First-principles data

| Formula | Space group | System | Functional | Remark | Result |
|---|---|---|---|---|---|
| BiTaS$_{4}$ | P2/m | - | DFT-LDA | - | polycrystalline shear modulus in the Voigt-Reuss-Hill approximation 31.78 GPa; Young's modulus E in the Hill approximation 77.23 GPa; Poisson's ratio from the Hill-averaged bulk and shear moduli 0.215 |
| Y$_{6}$IrO$_{12}$ | R-3 | - | r2SCAN meta-GGA | - | mean atomic volume 14 Å³/atom |
| Sr$_{3}$MoO$_{6}$ | P2$_{1}$/c | under biaxial strain of +1% in the (100) plane | HSE06 hybrid DFT | - | computed smallest direct gap 3.856 eV |
| CdHg$_{7}$S$_{6}$Se$_{2}$ | P3m1 | - | Stillinger-Weber (force field) | - | mean atomic volume 26 Å³/atom |
| KLaTe$_{4}$ | P4/nbm | - | LDA+U | without LO-TO splitting | highest phonon wavenumber at q = 0 (without LO–TO splitting) 174 1/cm |
| Zr$_{4}$TiC$_{4}$ | I4/m | - | DFT (PBEsol) | - | E$_{f}$ -0.8 eV/atom |
| 1T-HfS2 | P-3m1 | +1% uniaxial strain along [0001] | CHGNet 0.3.0+D3(BJ) (machine-learned potential) | - | strain energy per atom 0.046 meV/atom; uniaxial tensile stress (negative in compression) 0.185 GPa |
| KNaMnH6 | P4/nmm | - | HSE06 hybrid DFT | - | largest single-site spin moment (m$_{max}$) 3.215 μ_B |
| Sc$_{2}$Fe$_{2}$CoAl | C2/m | under biaxial strain of +2% in the (100) plane | DFT (PBEsol) | - | magnetic moment per atom 0.6 Bohr magnetons per atom |
| ZnZrPd$_{2}$ | P6$_{3}$/mmc | - | HSE06 hybrid DFT | - | E$_{f}$ -0.8 eV/atom |
| Cs2NaLaF6 | I4/m | - | HSE06 hybrid DFT | - | computed smallest direct gap 9.055 eV |
| Sc3VFe4 | R-3m | - | PBEsol+DMFT | - | largest screened d-shell local moment in the paramagnetic phase 0.858 μ_B; largest unscreened (instantaneous) d-shell local moment 1.978 μ_B; mass enhancement factor 1.766 |
| BiInCl$_{6}$ | R-3 | - | DFT (PBEsol) | doubtful | harmonic average of the effective mass of holes over crystal directions 1.521 m0 |
| PbCu3InS4 | Ama2 | on the lattice of BaCu3InS4 | r2SCAN meta-GGA | - | average nearest-neighbour interatomic distance 2.413 Å; average of the 16 shortest interatomic distances from the Pb site 3.456 Å |
| Co$_{5}$Pt$_{2}$ | C2/m | - | BEEF-vdW | doubtful: it includes the strain energy of another functional's geometry | E$_{f}$ 0.0 eV/atom |
| C8H18N2Te4 | C2/m | +1.5% biaxial strain in the (100) plane | HSE06+D3(BJ) | - | electron effective mass 1.17 m0 |
| SrCaAg2F8 | I422 | - | r2SCAN meta-GGA | doubtful: a missing or small moment may come from starting with too little spin, or none | density of electronic states g(E) within roughly 0.4 eV on either side of the Fermi level 0.448 states/eV per atom |
| ZrTi$_{3}$Si$_{3}$Ge | Pm | [100]–[010] shear strain: +5.4% | vdW-DF3-opt1 | - | density of electronic states g(E) within roughly 0.2 eV on either side of the Fermi level 0.405 states/eV per atom |
| Ta$_{2}$IrAl$_{3}$ | P6$_{3}$/mmc | at 8 GPa | DFT (PBEsol) | - | density of electronic states g(E) within roughly 0.4 eV on either side of the Fermi level 0.503 states/eV per atom |
| PdIn2Br4Cl2 | I4/mmm | - | r²SCAN-L | - | mean atomic volume 28 Å³/atom |
| cyclohexasulfur (S) | - | under biaxial strain of +2.25% in the (0001) plane | DFT-LDA | - | harmonic average of the effective mass of holes over crystal directions 1.932 m0; strain energy per atom 3.088 meV/atom; average in-plane stress (σ$_{xx}$ + σ$_{yy}$)/2 (tensile > 0) 1.095 GPa |
| Pt$_{3}$ZrTeSe$_{7}$ | P3m1 | - | HSE06+D3(BJ) | doubtful: it includes the strain energy of another functional's geometry | E$_{f}$ -0.7 eV/atom |
| ordered TiGa$_{0.5}$Al$_{1.5}$ | R-3m | - | DFT (PBEsol) | - | E$_{f}$ -0.4 eV/atom |
| In$_{2}$O$_{3}$ | Cmc2$_{1}$ | ε$_{biax}$ = +3% in the (001) plane, all other strains zero | HSE06 hybrid DFT | - | average nearest-neighbour interatomic distance 2.018 Å; shortest O–X distance (X in the first shell) 1.981 Å; first-shell O bond distance (max.) 2.120 Å |
| Ti3Co2NiSi3 | Cm | - | optPBE-vdW | doubtful: it includes the strain energy of another functional's geometry | E$_{f}$ -0.3 eV/atom |
| zircon-type YbVO$_{4}$ | - | - | PET-OMat-S (machine-learned potential) | - | polycrystalline shear modulus in the Voigt-Reuss-Hill approximation 50.15 GPa; Young's modulus E in the Hill approximation 134.0 GPa; elastic constant C$_{11}$ 238.9 GPa; elastic constant C$_{12}$ 56.51 GPa; elastic constant C$_{13}$ 87.61 GPa; elastic constant C$_{33}$ 295.9 GPa |
| ZrNbW4Cr2N4 | I4mm | -2.4% uniaxial strain along [001] | OFR2 | - | density of electronic states g(E) within roughly 0.4 eV on either side of the Fermi level 0.361 states/eV per atom |
| hcp Al | P63/mmc | +3.6% shear strain between [0001] and [11-20] | r2SCAN meta-GGA | - | average nearest-neighbour interatomic distance 2.792 Å; shortest Al–X distance (X in the first shell) 2.792 Å; first-shell Al bond distance (max.) 2.875 Å |
| Al$_{5}$PBi$_{2}$Sb$_{2}$ | I-4m2 | - | N12 | - | harmonic average of the effective mass of holes over crystal directions 0.093 m0 |
| Mg$_{5}$HgS$_{4}$Se$_{2}$ | P3m1 | ε$_{biax}$ = -4.5% in the (11-20) plane, all other strains zero | DFT (PBEsol) | - | electron effective mass 0.22 m0 |
| TaCrNb$_{2}$C$_{4}$ | C2/m | - | DFT (PBEsol) | - | E$_{f}$ -0.4 eV/atom |
| K2Ga2As3 | P21/c | +2.25% uniaxial strain along [100] | GAM | - | harmonic average of the effective mass of holes over crystal directions 0.389 m0 |